PrCo4B4 (P42/n): theory against experiment

### Lattice constant a
| source | value | notes |
|---|---|---|
| GGA-PBE | 7.083 Å | calculated |
| expt. | 7.085 Å | 298 K |

### Lattice constant c
| source | value | notes |
|---|---|---|
| GGA-PBE | 3.793 Å | calculated |
| expt. | 3.815 Å | 298 K |